{"compound": "SnSrBa", "space_group": "Pnma", "method": "r2SCAN", "root-mean-square displacement of Ba along one axis at 0 K [Å]": 0.046, "root-mean-square displacement of Sr along one axis at 0 K [Å]": 0.054, "root-mean-square displacement of Sn along one axis at 0 K [Å]": 0.047}
{"compound": "GdNaO₂", "space_group": "I4₁/amd", "method": "r2SCAN", "root-mean-square displacement of Na along one axis at 0 K [Å]": 0.069, "root-mean-square displacement of Gd along one axis at 0 K [Å]": 0.031, "root-mean-square displacement of O along one axis at 0 K [Å]": 0.057}
{"compound": "CuEuTeO₆", "space_group": "P3̄1c", "method": "r2SCAN", "root-mean-square displacement of Eu along one axis at 0 K [Å]": 0.033, "root-mean-square displacement of Cu along one axis at 0 K [Å]": 0.036, "root-mean-square displacement of Te along one axis at 0 K [Å]": 0.029, "root-mean-square displacement of O along one axis at 0 K [Å]": 0.056}
{"compound": "Cs₂Te₂", "space_group": "Pbam", "method": "r2SCAN+rVV10", "root-mean-square displacement of Cs along one axis at 0 K [Å]": 0.050, "root-mean-square displacement of Te along one axis at 0 K [Å]": 0.048}
{"compound": "Zr₂MoO₁₂P₂", "space_group": "Pbcn", "method": "r2SCAN", "root-mean-square displacement of Zr along one axis at 0 K [Å]": 0.035, "root-mean-square displacement of Mo along one axis at 0 K [Å]": 0.035, "root-mean-square displacement of P along one axis at 0 K [Å]": 0.041, "root-mean-square displacement of O along one axis at 0 K [Å]": 0.066}
{"compound": "phe-BeP₂N₄", "method": "r2SCAN", "root-mean-square displacement of Be along one axis at 0 K [Å]": 0.057, "root-mean-square displacement of P along one axis at 0 K [Å]": 0.035, "root-mean-square displacement of N along one axis at 0 K [Å]": 0.048}
{"compound": "AsSBr", "space_group": "P2₁/c", "method": "r2SCAN+rVV10", "root-mean-square displacement of As along one axis at 0 K [Å]": 0.049, "root-mean-square displacement of S along one axis at 0 K [Å]": 0.058, "root-mean-square displacement of Br along one axis at 0 K [Å]": 0.054}
{"compound": "PdCs₂H₄", "space_group": "P4₂/mnm", "method": "r2SCAN+rVV10", "root-mean-square displacement of Cs along one axis at 0 K [Å]": 0.053, "root-mean-square displacement of Pd along one axis at 0 K [Å]": 0.050, "root-mean-square displacement of H along one axis at 0 K [Å]": 0.155}
{"compound": "ThLa₂S₅", "space_group": "Pnma", "method": "r2SCAN", "root-mean-square displacement of La along one axis at 0 K [Å]": 0.036, "root-mean-square displacement of Th along one axis at 0 K [Å]": 0.030, "root-mean-square displacement of S along one axis at 0 K [Å]": 0.052}
{"compound": "SrO₂H₂", "space_group": "Pnma", "method": "r2SCAN", "root-mean-square displacement of Sr along one axis at 0 K [Å]": 0.042, "root-mean-square displacement of O along one axis at 0 K [Å]": 0.068, "root-mean-square displacement of H along one axis at 0 K [Å]": 0.150}
{"compound": "NiVP", "space_group": "Pnma", "method": "r2SCAN", "root-mean-square displacement of V along one axis at 0 K [Å]": 0.040, "root-mean-square displacement of Ni along one axis at 0 K [Å]": 0.039, "root-mean-square displacement of P along one axis at 0 K [Å]": 0.042}
{"compound": "Bi₂Sr₂O₅", "space_group": "P2₁/m", "method": "r2SCAN", "root-mean-square displacement of Sr along one axis at 0 K [Å]": 0.041, "root-mean-square displacement of Bi along one axis at 0 K [Å]": 0.033, "root-mean-square displacement of O along one axis at 0 K [Å]": 0.064}
{"compound": "MoB₃", "space_group": "R3̄m", "method": "r2SCAN", "root-mean-square displacement of Mo along one axis at 0 K [Å]": 0.028, "root-mean-square displacement of B along one axis at 0 K [Å]": 0.052}
{"compound": "Mo₅Ge₃C", "space_group": "P6₃/mcm", "method": "r2SCAN", "root-mean-square displacement of Mo along one axis at 0 K [Å]": 0.033, "root-mean-square displacement of Ge along one axis at 0 K [Å]": 0.037, "root-mean-square displacement of C along one axis at 0 K [Å]": 0.053}
{"compound": "MnRb₂F₅", "space_group": "P4/mmm", "method": "r2SCAN+U", "root-mean-square displacement of Rb along one axis at 0 K [Å]": 0.056, "root-mean-square displacement of Mn along one axis at 0 K [Å]": 0.044, "root-mean-square displacement of F along one axis at 0 K [Å]": 0.073}
{"compound": "double perovskite BiYSr₂O₆", "method": "r2SCAN", "root-mean-square displacement of Sr along one axis at 0 K [Å]": 0.042, "root-mean-square displacement of Y along one axis at 0 K [Å]": 0.034, "root-mean-square displacement of Bi along one axis at 0 K [Å]": 0.026, "root-mean-square displacement of O along one axis at 0 K [Å]": 0.061}
{"compound": "Ba2Ag2AsP", "space_group": "P-6m2", "method": "r2SCAN+rVV10", "root-mean-square displacement of Ba along one axis at 0 K [Å]": 0.039, "root-mean-square displacement of Ag along one axis at 0 K [Å]": 0.043, "root-mean-square displacement of As along one axis at 0 K [Å]": 0.045, "root-mean-square displacement of P along one axis at 0 K [Å]": 0.056}
{"compound": "altaite (PbTe)", "method": "r2SCAN+rVV10", "root-mean-square displacement of Pb along one axis at 0 K [Å]": 0.042, "root-mean-square displacement of Te along one axis at 0 K [Å]": 0.042}
{"compound": "TaCu₃Te₂S₂", "space_group": "Cmm2", "method": "r2SCAN", "root-mean-square displacement of Cu along one axis at 0 K [Å]": 0.050, "root-mean-square displacement of Ta along one axis at 0 K [Å]": 0.030, "root-mean-square displacement of Te along one axis at 0 K [Å]": 0.038, "root-mean-square displacement of S along one axis at 0 K [Å]": 0.050}
{"compound": "CaP₃", "space_group": "P1̄", "method": "r2SCAN", "root-mean-square displacement of Ca along one axis at 0 K [Å]": 0.054, "root-mean-square displacement of P along one axis at 0 K [Å]": 0.051}
{"compound": "Sc3InS6", "space_group": "R3", "method": "r2SCAN", "root-mean-square displacement of Sc along one axis at 0 K [Å]": 0.048, "root-mean-square displacement of In along one axis at 0 K [Å]": 0.041, "root-mean-square displacement of S along one axis at 0 K [Å]": 0.052}
{"compound": "Sn₂Zr", "space_group": "Fddd", "method": "r2SCAN", "root-mean-square displacement of Zr along one axis at 0 K [Å]": 0.037, "root-mean-square displacement of Sn along one axis at 0 K [Å]": 0.037}
{"compound": "hexagonal VB₂", "method": "r2SCAN", "root-mean-square displacement of V along one axis at 0 K [Å]": 0.035, "root-mean-square displacement of B along one axis at 0 K [Å]": 0.051}
{"compound": "MnAl2O4", "space_group": "Imma", "method": "r2SCAN+U", "root-mean-square displacement of Mn along one axis at 0 K [Å]": 0.040, "root-mean-square displacement of Al along one axis at 0 K [Å]": 0.043, "root-mean-square displacement of O along one axis at 0 K [Å]": 0.051}